A Pb-for-Al substitution in TiNb2Ru4Al [R-3m, No. 166] (substitution level 1/4) was studied in GGA-PBEsol, where its ΔE_sub equals 3.1 eV.

A neutral V vacancy (next to 2 S and 4 Se) in MoVS3Se [Pmm2] (24-atom cell, from the pure elements) was studied in MACE-MPA-0 (machine-learned potential) (remark: doubtful: it includes the strain energy of another functional's geometry), where its formation enthalpy equals 4.1 eV.